{"formula": "trigonal rubidium hexafluorogermanate", "xc": "r²SCAN", "band-gap shift per unit pressure [meV/GPa]": 108, "computed ∂Eg/∂(ln V) [eV]": -3.22, "computed aV (lowest direct gap) [eV]": -3.37, "inverse volume compressibility [GPa]": 29.7}
{"formula": "potassium technetium sulfide (K2Tc3S6)", "sg": "No. 15", "xc": "r²SCAN", "density of states effective mass for electrons [m₀]": 25, "Nc at 300 K [per cm³]": 3.1e+21, "splitting between the lowest and second-lowest conduction bands [eV]": 0.00, "effective hole mass [m₀]": 1.7, "density of states effective mass of holes [m₀]": 2.2, "Nv at 300 K [per cm³]": 8.2e+19}
{"formula": "RbNaAgBi intermetallic", "sg": "No. 11", "xc": "r²SCAN shifted to the HSE06 gap+SOC", "computed absorption onset energy minus bandgap [eV]": 0.24, "energy at which direct absorption first reaches 10 per micrometre [eV]": 1.65, "α at 589 nm (direct transitions only) [per μm]": 34, "limiting efficiency of a 0.5-micrometre-thick solar cell based on the direct absorption spectrum [%]": 20.6}
{"formula": "LaAgZnIn intermetallic", "sg": "No. 216", "xc": "r²SCAN", "D(EF) [per eV per atom]": 0.40}
{"formula": "TeSe2", "sg": "No. 5", "xc": "r²SCAN+rVV10", "elastic modulus c11 [GPa]": 23.3, "elastic modulus c12 [GPa]": 10.4, "elastic modulus c13 [GPa]": 23.6, "elastic modulus c22 [GPa]": 27.1, "elastic modulus c23 [GPa]": 21.0, "elastic modulus c33 [GPa]": 80.4}
{"formula": "MoVY2Si2C", "sg": "No. 8", "xc": "r²SCAN", "bulk modulus B [GPa]": 139}
{"formula": "Ta5Tc3", "sg": "P4/mmm", "xc": "r²SCAN", "D(EF) [per eV per atom]": 0.29}
{"formula": "C8H3ClO3", "sg": "No. 2", "xc": "r²SCAN+rVV10", "average QTAIM charge of C [e]": 0.42, "average QTAIM charge of H [e]": 0.12, "average QTAIM charge of O [e]": -1.17, "average QTAIM charge of Cl [e]": -0.21}
{"formula": "HfZnGa", "sg": "P63/mmc", "xc": "r²SCAN", "position of the reflectivity dip [nm]": 430, "R_min at the reflectivity dip [%]": 44}
{"formula": "palladium vanadium telluride (PdV2Te6)", "sg": "No. 12", "xc": "r²SCAN+rVV10", "density of states at the Fermi level with spin-orbit coupling [per eV per atom]": 0.63}
{"formula": "PtK4P2S8", "sg": "No. 2", "xc": "r²SCAN+rVV10", "formation energy from the elements [eV/atom]": -0.99}
{"formula": "yttrium chromium oxide (Y6CrO12)", "sg": "No. 148", "xc": "r²SCAN", "B/G": 2.45, "P-wave velocity VP [km/s]": 6.79, "shear wave velocity [km/s]": 3.49, "mean sound velocity vm [km/s]": 3.91, "TD [K]": 493, "κL,min [W/m-K]": 1.4}
{"formula": "half-Heusler SnAuMg", "sg": "No. 216", "xc": "r²SCAN", "average QTAIM charge of Mg [e]": 1.61, "average QTAIM charge of Au [e]": -1.76, "average QTAIM charge of Sn [e]": 0.15}
{"formula": "strontium magnesium gallium nitride (SrMg2Ga2N4)", "sg": "No. 8", "xc": "r²SCAN", "elastic modulus c44 [GPa]": 68.7, "elastic modulus c55 [GPa]": 95.3, "elastic modulus c66 [GPa]": 71.3, "elastic modulus c15 [GPa]": -6.7, "elastic modulus c25 [GPa]": -0.1, "elastic modulus c35 [GPa]": 2.2}
{"formula": "Ca2Ir2ZnSn3 intermetallic", "sg": "No. 8", "xc": "r²SCAN", "interband part of Im ε(ω) at a photon energy of 0.5 eV": 55, "interband part of Im ε(ω) at a photon energy of 0.75 eV": 40, "interband part of Im ε(ω) at a photon energy of 1 eV": 24, "interband part of Im ε(ω) at a photon energy of 1.25 eV": 19, "interband part of Im ε(ω) at a photon energy of 1.5 eV": 19, "interband part of Im ε(ω) at a photon energy of 2 eV": 12}
{"formula": "ScMoGa intermetallic", "sg": "No. 74", "xc": "r²SCAN", "absolute value of the nuclear quadrupole coupling constant of molybdenum [MHz]": 3.74, "max. NQR freq. (Mo) [MHz]": 1.11, "Vzz at the Ga nucleus [×10²¹ V/m²]": 12.4, "asymmetry parameter of the electric field gradient at Ga": 0.56, "absolute value of the nuclear quadrupole coupling constant of gallium [MHz]": 51.2, "max. NQR freq. (Ga) [MHz]": 26.9}